Relaxed structures from a DFT study of Ti on Ga's site at the As core of the 90° Shockley partial in GaAs (F-43m)

They can include metastable forms and reference structures, such as a clean host or a free molecule. Learned potentials proposed many of the starting structures, and made any amorphous part.

The defect in the dipole's cell (As288Ga287Ti, net moment 1 μB), relaxed in r2SCAN:
576
Lattice="19.6274 -19.6999 0.0151 21.968 19.6999 -0.0305 0 0 16.0337" pbc="T T T"
As 22.62 -13.538 0.005
Ga 17.986 -12.723 0.008
As 17.962 -10.26 0.005
As 10.979 -10.249 0.018
Ga 20.285 -9.44 0.004
As 20.326 -6.98 0.005
As 27.209 -6.983 0.001
Ga 22.645 -6.154 0.002
Ga 29.514 -6.19 0.021
Ga 8.596 -6.111 0.015
As 36.245 -3.824 0.01
As 8.505 -3.655 0.015
As 22.772 -3.693 0.001
As 29.586 -3.728 0.016
Ga 3.81 -2.862 0.013
Ga 18.196 -2.87 0
Ga 25.092 -2.859 -0.007
As 18.538 -0.426 0
Ga 1.104 0.415 0.02
As 21.139 2.868 -0.004
As 14.357 2.998 -0.01
Ga 16.639 3.746 0
Ga 23.467 3.709 -0.007
As 30.588 6.134 0.033
As 16.709 6.181 0.006
As 23.579 6.164 -0.003
Ga 19.002 6.984 -0.002
Ga 25.906 6.983 0.001
Ga 32.933 6.962 -0.002
As 12.131 9.408 -0.012
As 19.024 9.429 0.004
As 25.944 9.443 -0.003
Ga 14.428 10.197 0.027
Ga 21.319 10.261 -0.006
Ga 28.268 10.272 0.009
As 21.282 12.716 -0.008
As 28.245 12.734 -0.007
Ga 16.696 13.439 0
Ga 23.583 13.545 -0.013
As 23.474 15.999 -0.022
Ga 18.855 16.792 -0.019
As 3.445 -0.413 0.076
Ga 7.907 0.399 0.056
Ga 30.545 3.655 0.076
As 14.406 12.636 0.07
Ga 31.902 -3.003 0.229
Ga 13.889 0.615 0.269
As 32.49 -0.618 0.798
Ga 11.644 0.607 1.301
As 12.244 -3.566 1.85
As 34.772 -0.647 1.811
Ga 12.181 -6.048 1.941
Ga 24.331 0.427 1.933
As 10.966 2.929 1.893
Ga 8.7 7.01 1.944
As 16.957 -16.823 2
Ga 19.269 -15.989 2.007
As 19.161 -13.537 2.008
As 26.042 -13.506 1.987
Ga 14.463 -12.75 2.013
Ga 21.47 -12.717 2.007
As 14.464 -10.266 2.006
As 21.437 -10.262 2.005
As 28.304 -10.258 1.989
Ga 30.614 -9.51 2.002
Ga 9.816 -9.383 2.027
Ga 16.799 -9.436 2.012
Ga 23.74 -9.434 2.006
As 30.608 -7.082 2.01
As 16.842 -6.967 2.017
As 23.772 -6.981 2.005
As 9.83 -6.893 2.014
Ga 19.18 -6.154 2.011
Ga 26.077 -6.173 2.002
As 5.025 -3.664 2.025
As 19.311 -3.694 2.016
As 26.174 -3.715 1.998
Ga 35.126 -3.066 2.035
Ga 21.649 -2.859 2.001
Ga 28.478 -2.928 2.013
Ga 14.688 -2.809 1.978
As 28.797 -0.47 1.951
As 21.977 -0.411 1.984
Ga 17.503 0.408 2.031
Ga 39.259 0.425 1.965
As 4.233 2.873 1.996
As 17.714 2.865 2.004
As 24.629 2.875 1.988
Ga 34.127 3.56 2.011
Ga 20.016 3.694 2.003
Ga 26.996 3.678 2
Ga 6.488 3.754 1.958
Ga 13.209 3.816 1.968
As 20.126 6.149 2.003
As 27.081 6.147 2
As 34.093 6.066 1.992
As 13.267 6.235 2.001
Ga 15.571 6.978 2.01
Ga 22.432 6.986 2.002
Ga 29.424 6.961 2.045
As 15.58 9.414 2.027
As 22.471 9.444 2.001
As 29.459 9.445 2.013
Ga 17.872 10.227 2.011
Ga 24.784 10.276 2
As 17.838 12.671 2.015
As 24.761 12.736 1.995
Ga 20.118 13.519 1.997
Ga 27.078 13.576 2
As 20.009 15.973 1.986
Ga 22.286 16.816 1.98
As 21.949 19.272 1.979
Ga 32.895 -6.313 2.118
Ga 7.347 -2.788 2.062
As 15.213 -0.4 2.059
Ga 4.646 0.425 2.062
As 31.679 2.774 2.125
As 7.03 -0.336 2.2
As 32.867 -3.883 2.252
Ga 31.038 0.384 2.483
As 11.757 -0.361 3.632
Ga 11.195 -2.749 3.911
As 38.092 -0.436 3.927
Ga 27.648 0.408 3.903
Ga 35.72 0.405 3.906
Ga 9.854 3.801 3.922
As 9.843 6.232 3.941
As 20.426 -16.824 4.011
Ga 22.722 -15.995 4.016
As 15.671 -13.545 4.012
As 22.613 -13.545 4.012
Ga 17.995 -12.719 4.012
Ga 24.905 -12.723 4.006
As 10.98 -10.26 4.023
As 17.97 -10.261 4.011
As 24.864 -10.276 4.007
Ga 27.159 -9.479 3.998
Ga 13.304 -9.387 4.002
Ga 20.29 -9.442 4.01
As 20.33 -6.984 4.009
As 27.16 -7.044 4.006
As 13.326 -6.898 3.98
Ga 29.47 -6.333 4.013
Ga 22.644 -6.154 4.007
Ga 15.684 -6.11 4.019
Ga 8.675 -5.996 4.025
As 29.464 -3.916 4.004
As 22.766 -3.699 4.003
As 15.783 -3.644 4.029
As 8.702 -3.489 4.029
Ga 3.784 -2.872 4.016
Ga 18.166 -2.851 4.017
Ga 25.08 -2.875 3.999
As 3.439 -0.418 4.013
As 25.35 -0.421 3.975
Ga 1.12 0.421 3.99
Ga 14.055 0.394 4.046
Ga 20.876 0.417 4.023
As 28.14 2.834 4.024
As 35.408 2.848 3.993
As 14.282 2.867 3.956
As 21.152 2.868 4.003
As 7.57 2.999 3.987
Ga 16.577 3.679 4.001
Ga 23.48 3.704 3.996
Ga 37.743 3.697 3.975
As 16.678 6.133 4.012
As 23.592 6.165 4
Ga 32.936 6.946 4.005
Ga 12.133 7.014 4.003
Ga 18.978 6.953 4.006
Ga 25.919 6.995 4.001
As 12.127 9.442 4.011
As 19.012 9.404 4.01
As 25.967 9.464 3.999
Ga 14.438 10.187 4.041
Ga 21.306 10.248 4.005
Ga 28.297 10.312 4.008
As 21.273 12.704 4.001
As 28.306 12.794 3.997
Ga 16.695 13.462 4.029
Ga 23.572 13.535 3.995
As 23.457 15.989 3.986
Ga 18.86 16.811 3.988
As 36.253 -3.791 4.053
As 18.527 -0.409 4.075
Ga 30.558 3.618 4.128
As 30.59 6.105 4.069
As 14.425 12.616 4.085
Ga 31.675 -3.048 4.25
Ga 8.07 0.61 4.286
As 31.155 -0.644 4.794
Ga 10.308 0.6 5.324
As 28.849 -0.619 5.768
As 34.781 -0.486 5.941
Ga 39.262 0.419 5.932
As 10.936 2.923 5.904
As 16.953 -16.826 6.013
Ga 19.266 -15.996 6.018
As 19.157 -13.541 6.02
As 26.04 -13.504 6.024
Ga 14.505 -12.701 6.016
Ga 21.466 -12.723 6.019
As 21.43 -10.268 6.017
As 28.307 -10.26 6.002
As 14.484 -10.233 6.003
Ga 30.608 -9.485 6.031
Ga 9.816 -9.389 6.027
Ga 16.817 -9.423 6.013
Ga 23.732 -9.444 6.01
As 30.604 -7.054 6.042
As 16.857 -6.964 6.009
As 23.758 -6.994 6.013
As 9.829 -6.898 6.026
Ga 19.191 -6.153 6.013
Ga 26.062 -6.203 6.012
Ga 12.178 -6.05 6.005
As 26.131 -3.756 6.013
As 5 -3.691 6.011
As 19.322 -3.698 6.009
As 12.232 -3.564 6.003
Ga 28.429 -3.025 5.99
Ga 35.084 -2.951 6.026
Ga 21.658 -2.865 6.01
Ga 7.308 -2.806 6.011
As 21.992 -0.419 6.019
Ga 24.309 0.439 6
As 4.226 2.878 6.01
As 17.692 2.861 6.011
As 24.615 2.884 6.008
Ga 13.228 3.71 5.97
Ga 20.008 3.681 6.004
Ga 26.968 3.704 5.999
Ga 34.232 3.69 6.034
Ga 6.492 3.756 6.016
As 20.12 6.139 6.008
As 13.253 6.16 5.991
As 27.072 6.166 6.01
As 34.151 6.153 6.008
Ga 8.705 7 5.963
Ga 15.551 6.952 6.018
Ga 22.428 6.975 6.002
Ga 29.414 6.982 6.043
As 15.574 9.394 6.041
As 22.467 9.433 6.005
As 29.454 9.458 6.018
Ga 17.87 10.208 6.015
Ga 24.78 10.263 6.001
As 17.846 12.652 6.017
As 24.751 12.721 5.996
Ga 20.12 13.523 6.004
Ga 27.065 13.557 5.992
As 20.014 15.981 5.994
Ga 22.293 16.826 5.991
As 21.982 19.285 5.967
Ga 32.901 -6.295 6.097
Ga 14.645 -2.782 6.055
As 6.748 -0.398 6.091
Ga 4.467 0.416 6.051
Ga 17.328 0.415 6.072
As 31.904 2.828 6.146
As 32.871 -3.86 6.181
As 14.934 -0.333 6.197
Ga 32.556 0.447 6.472
As 10.198 -0.386 7.634
Ga 10.817 -2.772 7.91
As 25.512 -0.419 7.942
Ga 27.902 0.424 7.904
Ga 35.934 0.388 7.892
Ga 9.868 3.77 7.924
As 20.425 -16.825 8.025
Ga 22.718 -15.995 8.025
As 15.676 -13.532 8.024
As 22.62 -13.538 8.023
Ga 17.998 -12.71 8.026
Ga 24.903 -12.679 8.016
As 10.98 -10.249 8.035
As 17.969 -10.25 8.023
As 24.878 -10.235 8.016
Ga 13.315 -9.413 8.012
Ga 20.29 -9.434 8.022
Ga 27.183 -9.436 8.006
As 20.328 -6.975 8.023
As 27.205 -6.988 8.018
As 13.357 -6.941 7.988
Ga 22.646 -6.152 8.02
Ga 29.508 -6.197 8.039
Ga 8.597 -6.109 8.03
Ga 15.707 -6.139 8.016
As 36.236 -3.804 8.008
As 8.505 -3.654 8.031
As 15.836 -3.684 8.011
As 22.771 -3.692 8.019
As 29.568 -3.738 8.034
Ga 3.813 -2.861 8.03
Ga 18.196 -2.87 8.018
Ga 25.09 -2.861 8.013
As 18.539 -0.426 8.018
As 38.23 -0.44 7.963
Ga 1.111 0.418 8.038
Ga 20.859 0.418 8.003
As 35.438 2.824 8.02
As 7.624 2.88 7.997
As 21.137 2.868 8.012
As 28.178 2.865 7.98
As 14.356 2.998 8.007
Ga 16.638 3.745 8.016
Ga 23.464 3.709 8.007
Ga 37.751 3.71 8.002
As 30.595 6.115 8.039
As 9.837 6.205 7.962
As 16.708 6.18 8.023
As 23.576 6.164 8.011
Ga 12.135 6.978 7.993
Ga 19.003 6.981 8.014
Ga 25.902 6.986 8.011
Ga 32.935 6.961 8.013
As 12.131 9.41 8.006
As 19.027 9.425 8.019
As 25.943 9.446 8.01
Ga 14.428 10.2 8.045
Ga 21.32 10.261 8.01
Ga 28.265 10.281 8.015
As 21.285 12.715 8.007
As 28.244 12.74 8.004
Ga 16.691 13.454 8.01
Ga 23.585 13.545 8.003
As 23.479 15.999 7.994
Ga 18.854 16.795 7.998
As 3.45 -0.412 8.094
Ga 7.907 0.4 8.072
Ga 30.578 3.627 8.092
As 14.406 12.64 8.09
Ga 31.879 -3.012 8.241
Ga 13.889 0.615 8.285
As 32.441 -0.621 8.752
Ga 11.643 0.607 9.318
As 34.736 -0.626 9.769
As 12.244 -3.564 9.867
As 10.966 2.929 9.91
As 16.974 -16.819 10.027
Ga 19.28 -15.985 10.031
As 19.166 -13.533 10.027
As 26.043 -13.504 10.005
Ga 14.467 -12.744 10.029
Ga 21.473 -12.714 10.025
As 14.466 -10.261 10.023
As 21.44 -10.259 10.023
As 28.305 -10.256 10.006
Ga 30.614 -9.506 10.021
Ga 9.816 -9.378 10.04
Ga 16.802 -9.433 10.029
Ga 23.742 -9.431 10.024
As 30.608 -7.076 10.029
As 16.844 -6.964 10.035
As 23.774 -6.979 10.023
As 9.83 -6.888 10.03
Ga 19.182 -6.152 10.029
Ga 26.079 -6.17 10.02
Ga 12.182 -6.045 9.957
As 5.026 -3.664 10.042
As 19.313 -3.692 10.034
As 26.177 -3.712 10.018
Ga 35.113 -3.048 10.026
Ga 21.651 -2.858 10.021
Ga 28.48 -2.921 10.036
Ga 14.689 -2.808 9.995
As 28.805 -0.465 9.968
As 21.981 -0.41 10.004
Ga 17.503 0.408 10.049
Ga 24.337 0.428 9.955
Ga 39.278 0.43 9.981
As 4.233 2.874 10.015
As 17.714 2.865 10.021
As 24.627 2.877 10
Ga 34.141 3.569 10.024
Ga 20.016 3.694 10.02
Ga 26.99 3.685 10.002
Ga 6.488 3.755 9.976
Ga 13.208 3.816 9.985
As 20.127 6.148 10.02
As 34.097 6.073 10.009
As 13.267 6.235 10.018
As 27.078 6.154 10.007
Ga 8.701 7.012 9.962
Ga 15.572 6.978 10.027
Ga 22.432 6.986 10.018
Ga 29.416 6.986 10.028
As 15.581 9.414 10.044
As 22.472 9.444 10.017
As 29.455 9.462 10.016
Ga 17.873 10.225 10.022
Ga 24.784 10.276 10.015
As 17.84 12.669 10.019
As 24.762 12.736 10.011
Ga 20.12 13.517 10.012
Ga 27.079 13.577 10.015
As 20.013 15.971 9.998
Ga 22.29 16.816 9.995
As 21.962 19.272 9.999
Ga 32.894 -6.303 10.137
Ga 7.348 -2.788 10.079
As 15.213 -0.399 10.077
Ga 4.649 0.426 10.081
As 31.69 2.781 10.148
As 7.032 -0.335 10.218
As 32.86 -3.869 10.266
Ga 31.049 0.392 10.492
As 11.756 -0.36 11.649
Ga 11.195 -2.748 11.928
As 38.091 -0.441 11.922
Ga 27.673 0.417 11.927
Ga 35.71 0.385 11.914
Ga 9.855 3.8 11.939
As 20.433 -16.824 12.034
Ga 22.727 -15.993 12.037
As 15.667 -13.549 12.028
As 22.616 -13.542 12.03
Ga 17.993 -12.722 12.029
Ga 24.908 -12.718 12.024
As 10.981 -10.251 12.038
As 17.969 -10.262 12.028
As 24.868 -10.27 12.025
Ga 27.164 -9.469 12.016
Ga 13.305 -9.382 12.018
Ga 20.29 -9.442 12.027
As 20.332 -6.984 12.027
As 27.17 -7.032 12.024
As 13.326 -6.894 11.998
Ga 29.479 -6.313 12.033
Ga 22.646 -6.152 12.025
Ga 15.684 -6.108 12.036
Ga 8.675 -5.995 12.042
As 29.486 -3.889 12.026
As 36.259 -3.805 12.033
As 22.771 -3.696 12.022
As 15.783 -3.642 12.046
As 8.702 -3.489 12.046
Ga 3.785 -2.874 12.034
Ga 18.166 -2.85 12.035
Ga 25.087 -2.87 12.019
As 3.443 -0.42 12.032
As 25.368 -0.416 11.995
Ga 1.126 0.421 12.01
Ga 20.877 0.418 12.041
As 35.398 2.833 12.014
As 14.282 2.868 11.973
As 21.152 2.869 12.02
As 28.126 2.854 12.028
As 7.57 2.999 12.005
Ga 16.577 3.679 12.018
Ga 23.48 3.705 12.011
Ga 37.738 3.691 11.993
As 16.679 6.133 12.029
As 9.843 6.232 11.958
As 23.593 6.166 12.016
Ga 12.133 7.014 12.02
Ga 18.979 6.954 12.023
Ga 25.92 6.997 12.013
Ga 32.934 6.959 12.014
As 12.127 9.442 12.027
As 19.012 9.405 12.024
As 25.967 9.465 12.015
Ga 21.307 10.247 12.021
Ga 28.296 10.314 12.022
As 21.274 12.702 12.017
As 28.306 12.795 12.014
Ga 16.699 13.452 12.029
Ga 23.573 13.533 12.012
As 23.458 15.987 12.003
Ga 18.862 16.806 11.995
As 18.528 -0.408 12.093
Ga 14.055 0.394 12.063
Ga 30.507 3.713 12.076
As 30.571 6.169 12.054
Ga 14.437 10.188 12.056
As 14.424 12.617 12.099
Ga 31.696 -3.005 12.273
Ga 8.07 0.61 12.304
As 31.25 -0.574 12.826
Ga 10.308 0.599 13.342
As 28.904 -0.588 13.785
As 34.767 -0.601 13.916
Ga 39.251 0.412 13.94
As 10.937 2.923 13.921
As 16.948 -16.834 14.027
Ga 19.263 -15.999 14.036
As 19.154 -13.544 14.036
As 26.041 -13.503 14.041
Ga 14.493 -12.711 14.029
Ga 21.465 -12.723 14.036
As 21.432 -10.267 14.034
As 28.307 -10.26 14.019
As 14.479 -10.24 14.019
Ga 30.608 -9.486 14.047
Ga 9.816 -9.386 14.044
Ga 16.812 -9.428 14.03
Ga 23.735 -9.44 14.027
As 16.856 -6.968 14.025
As 23.764 -6.989 14.03
As 9.829 -6.896 14.043
Ga 19.19 -6.155 14.03
Ga 26.07 -6.191 14.03
Ga 12.177 -6.049 14.023
As 5 -3.695 14.03
As 19.322 -3.699 14.026
As 26.15 -3.742 14.03
As 12.232 -3.563 14.021
Ga 28.451 -2.993 14.009
Ga 35.124 -3.025 14.034
Ga 21.659 -2.865 14.027
Ga 7.307 -2.808 14.029
As 21.996 -0.418 14.035
Ga 24.314 0.438 14.016
As 4.229 2.878 14.029
As 17.694 2.862 14.028
As 24.613 2.885 14.024
Ga 13.229 3.71 13.986
Ga 20.01 3.683 14.021
Ga 26.961 3.712 14.014
Ga 34.161 3.673 14.023
Ga 6.495 3.756 14.034
As 20.121 6.142 14.026
As 34.134 6.146 14.021
As 13.254 6.16 14.008
As 27.069 6.171 14.027
Ga 8.706 7.001 13.979
Ga 15.552 6.952 14.034
Ga 22.431 6.975 14.02
As 22.468 9.433 14.023
As 29.452 9.466 14.037
Ga 17.87 10.209 14.03
Ga 24.781 10.261 14.02
As 17.844 12.653 14.03
As 24.751 12.719 14.015
Ga 20.119 13.522 14.02
Ga 27.066 13.553 14.012
As 20.01 15.979 14.007
Ga 22.29 16.824 14.006
As 21.976 19.284 13.98
As 30.604 -7.055 14.058
Ga 32.898 -6.296 14.112
Ga 14.644 -2.781 14.072
As 6.749 -0.399 14.109
Ga 4.468 0.415 14.07
Ga 17.327 0.416 14.088
As 31.763 2.912 14.075
Ga 29.408 6.992 14.06
As 15.574 9.394 14.056
As 32.881 -3.862 14.197
As 14.934 -0.332 14.214
Ti 32.667 0.606 14.594
As 10.198 -0.386 15.652
Ga 10.817 -2.773 15.928
Ga 35.891 0.333 15.902
Ga 27.913 0.425 15.911
Ga 9.869 3.769 15.941
As 20.424 -16.826 16.041
Ga 22.717 -15.996 16.042
As 15.658 -13.552 16.038
Ga 24.903 -12.678 16.032
As 24.879 -10.233 16.033
Ga 13.314 -9.415 16.029
Ga 27.184 -9.433 16.023
As 13.356 -6.942 16.005
Ga 15.706 -6.14 16.032
As 15.836 -3.684 16.028
As 25.517 -0.416 15.958
As 38.214 -0.444 15.97
Ga 20.859 0.419 16.017
As 35.374 2.784 16.015
As 7.625 2.879 16.014
As 28.161 2.869 15.999
Ga 37.716 3.684 16.004
As 9.837 6.204 15.978
Ga 12.135 6.976 16.009
